DFT results

compound; symmetry; case; theory; remark; result
Nb5TiC6; C2/m, #12; -; r2SCAN; -; "DFT-r2SCAN adsorption energy of atomic hydrogen 0.22 eV; DFT-r2SCAN adsorption energy of atomic chlorine -1.24 eV; r2SCAN adsorption energy of H relative to that of Cl 1.47 eV"
CaTiAs2; R-3m; (10-14) surface; r2SCAN; -; "DFT-r2SCAN adsorption energy of atomic hydrogen 0.26 eV; DFT-r2SCAN adsorption energy of atomic nitrogen 0.60 eV; r2SCAN adsorption energy of H relative to that of N -0.339 eV"
Y7Sn3C2; I4/mmm; (001) surface; r2SCAN; -; "DFT-r2SCAN adsorption energy of atomic hydrogen 0.324 eV; r²SCAN adsorption energy of CO -0.85 eV; r2SCAN adsorption energy of H relative to that of CO 1.17 eV"
Ta2S; Pbcm; (001) surface; r2SCAN; -; DFT-r2SCAN adsorption energy of atomic hydrogen -1.05 eV
Ni2BaGe2(001); I4/mmm, #139; -; r2SCAN; -; "DFT-r2SCAN adsorption energy of atomic hydrogen -0.02 eV; DFT-r2SCAN adsorption energy of atomic sulfur -2.01 eV; r2SCAN adsorption energy of H relative to that of S 1.99 eV"
NiLaSi2(131); Cmcm, #63; -; r2SCAN; -; "DFT-r2SCAN adsorption energy of atomic hydrogen -0.32 eV; DFT-r2SCAN adsorption energy of atomic sulfur -2.23 eV; r2SCAN adsorption energy of H relative to that of S 1.91 eV"
B2 CoGa; Pm-3m; (110) surface, slab: large; r2SCAN; -; "DFT-r2SCAN adsorption energy of atomic hydrogen -0.38 eV; DFT-r2SCAN adsorption energy of atomic sulfur -1.46 eV; r2SCAN adsorption energy of H relative to that of S 1.07 eV"
Nb10C7(151); C2/m, #12; -; r2SCAN; -; "DFT-r2SCAN adsorption energy of atomic hydrogen -1.19 eV; DFT-r2SCAN adsorption energy of atomic chlorine -2.87 eV; r2SCAN adsorption energy of H relative to that of Cl 1.68 eV"
Al7Fe5Y(010); Imm2, #44; slab: large; r2SCAN; -; DFT-r2SCAN adsorption energy of atomic hydrogen -0.708 eV
Cu3Sr2O5(100); Cmmm, #65; slab: large; r2SCAN; -; DFT-r2SCAN adsorption energy of atomic hydrogen -1.355 eV
Ru5Si3; Pbam, #55; -; r2SCAN; -; DFT-r2SCAN adsorption energy of atomic hydrogen -0.771 eV
Pt2Ge3(410); Pnma, #62; -; r2SCAN; -; "DFT-r2SCAN adsorption energy of atomic hydrogen -0.31 eV; DFT-r2SCAN adsorption energy of atomic oxygen 0.17 eV; r2SCAN adsorption energy of H relative to that of O -0.48 eV"
GaCo4Fe7(001); P-1, #2; -; r2SCAN; -; "DFT-r2SCAN adsorption energy of atomic hydrogen -0.71 eV; DFT-r2SCAN adsorption energy of atomic sulfur -2.42 eV; r2SCAN adsorption energy of H relative to that of S 1.71 eV"
Zr4N(010); Cmce, #64; -; r2SCAN; -; DFT-r2SCAN adsorption energy of atomic hydrogen -1.12 eV
NiCoU(010); Imma, #74; -; r2SCAN; -; "DFT-r2SCAN adsorption energy of atomic hydrogen -0.60 eV; r²SCAN adsorption energy of CO -1.967 eV; r2SCAN adsorption energy of H relative to that of CO 1.36 eV"
Sn2Ag2Sr(103); I4/mmm, #139; -; r2SCAN; -; "DFT-r2SCAN adsorption energy of atomic hydrogen 0.03 eV; DFT-r2SCAN adsorption energy of atomic chlorine -1.76 eV; r2SCAN adsorption energy of H relative to that of Cl 1.78 eV"
IrRhCa2O6(10-1); C2/m, #12; -; r2SCAN; -; "DFT-r2SCAN adsorption energy of atomic hydrogen -1.396 eV; r²SCAN adsorption energy of CO -1.64 eV; r2SCAN adsorption energy of H relative to that of CO 0.25 eV"
C15 Laves phase Pt2Ba(111); -; -; r2SCAN; -; "DFT-r2SCAN adsorption energy of atomic hydrogen -1.384 eV; r²SCAN adsorption energy of CO -3.00 eV; r2SCAN adsorption energy of H relative to that of CO 1.62 eV"
Ga8ZnNi6; R-3, #148; -; r2SCAN; -; "DFT-r2SCAN adsorption energy of atomic hydrogen -0.49 eV; r²SCAN adsorption energy of CO -1.532 eV"
Ta2ZnGa5; P-4m2; -; r2SCAN; −0.64 eV on another face; DFT-r2SCAN adsorption energy of atomic hydrogen -0.21 eV
AlNi4(121); I4/m, #87; -; r2SCAN; -; "DFT-r2SCAN adsorption energy of atomic hydrogen -0.75 eV; DFT-r2SCAN adsorption energy of atomic sulfur -2.12 eV; r2SCAN adsorption energy of H relative to that of S 1.37 eV"
TaZr3C2N2(01-18); R-3m, #166; -; r2SCAN; -; "DFT-r2SCAN adsorption energy of atomic hydrogen -0.22 eV; DFT-r2SCAN adsorption energy of atomic nitrogen -0.35 eV; r2SCAN adsorption energy of H relative to that of N 0.13 eV"
Ir3Co(112); I4/mmm, #139; -; r2SCAN; -; DFT-r2SCAN adsorption energy of atomic hydrogen -0.548 eV
Hf6N5; C2/m, #12; -; r2SCAN; -; "DFT-r2SCAN adsorption energy of atomic hydrogen -0.43 eV; DFT-r2SCAN adsorption energy of atomic nitrogen -3.75 eV; r2SCAN adsorption energy of H relative to that of N 3.326 eV"
V5Se8(11-1); C2/m, #12; -; r2SCAN; -; DFT-r2SCAN adsorption energy of atomic hydrogen 0.29 eV
Ni6O7(104); P-1, #2; -; r2SCAN; -; "DFT-r2SCAN adsorption energy of atomic hydrogen -1.09 eV; DFT-r2SCAN adsorption energy of atomic sulfur 0.85 eV; r2SCAN adsorption energy of H relative to that of S -1.94 eV"
Ni2CuO4(100); Fd-3m, #227; -; r2SCAN; -; "DFT-r2SCAN adsorption energy of atomic hydrogen -1.36 eV; r²SCAN adsorption energy of CH3 -0.05 eV; r2SCAN adsorption energy of H relative to that of CH3 -1.30 eV"
Co2Zr6N(10-4); P21/c, #14; -; r2SCAN; -; DFT-r2SCAN adsorption energy of atomic hydrogen -1.388 eV
Al2AuNb(111); P4/mmm, #123; -; r2SCAN; -; DFT-r2SCAN adsorption energy of atomic hydrogen -0.663 eV
CdI2-type SiS2(0001); -; -; r2SCAN; -; DFT-r2SCAN adsorption energy of atomic hydrogen 1.39 eV
Sn4As3(0001); R-3m, #166; -; r2SCAN; -; "DFT-r2SCAN adsorption energy of atomic hydrogen 0.18 eV; r²SCAN adsorption energy of OH 0.04 eV; r2SCAN adsorption energy of H relative to that of OH 0.14 eV"
Au4Cu3(107); I4/mmm, #139; slab: large; r2SCAN; -; "DFT-r2SCAN adsorption energy of atomic hydrogen -0.02 eV; r²SCAN adsorption energy of OOH 3.632 eV; r2SCAN adsorption energy of H relative to that of OOH -3.66 eV"